DFT results

Nb3Au2 (#139), Nb 3d, reference: niobium, in space group 229 by r2SCAN -> binding energy from the Fermi level 202.96 eV, binding energy shift 0.66 eV, initial state part of the shift 0.70 eV, screening part of the shift -0.04 eV
AgTaO2F2 (#11) by r2SCAN -> mean phonon frequency (Ag) 83 cm-1, mean phonon frequency (Ta) 183 cm-1, mean phonon frequency (O) 441 cm-1, mean phonon frequency (F) 296 cm-1
NbO2 (niobium(IV) oxide) (#14) by r2SCAN -> highest polar longitudinal frequency 743 cm-1
NdCdGa (#189) by r2SCAN+SOC (remark: The undoped crystal's own electrons and holes change the coefficient by 10 μV/K or more up to 10²⁰ per cm³ at 300 K, up to 10²¹ at 600 K and up to 10²¹ at 900 K, and the second set's often at heavier doping and lower temperature too. Those values, of which some even have their sign reversed, hang on the overlap, and on giving electrons and holes the same relaxation time. r2SCAN can close a real gap. In the DFT code and without spin-orbit coupling, HSE06 gives these bands no gap) -> undoped Seebeck coefficient (300 K) -22 μV/K, undoped Seebeck coefficient (600 K) -28 μV/K, undoped Seebeck coefficient (900 K) -24 μV/K